We ran HSE06+D3(BJ) on Bi2SbGaS6 [R3m] (P = 3 GPa) and found that its effective mass of electrons is 0.23 m₀. We ran DFT-LDA on C7H8N4Te [P21] and found that its effective mass of electrons is 4.65 m₀. We ran rev-vdW-DF2 on InGaAlTe3 [Cm] (+2.4% biaxial strain in the (001) plane) and found that its effective mass of electrons is 0.22 m₀. We ran DFT (PBEsol) on the tantalum vanadium nitride Ta3V3N10 [Amm2] ((001) plane strained biaxially by +1%) and found that its effective mass of electrons is 0.54 m₀. We ran BLYP on CuCN [P6mm] (+2.4% biaxial strain in the (11-20) plane, other dimensions held) (remark: doubtful: it relaxed to a cell whose proportions differ from the given one's by over 8%) and found that its effective mass of electrons is 0.50 m₀. When cubic NaTaO3 [Pm-3m] is calculated with HSE06 hybrid DFT (remark: doubtful), the effective mass of electrons is 0.40 m₀. When ordered Mg0.25Cd0.25Zn0.5Te [Amm2] is calculated with EV93, the effective mass of electrons is 0.14 m₀. We ran DFT-LDA on C11H24Cl6Al2Te2 [P-1] (remark: doubtful) and found that its effective mass of electrons is 4.56 m₀.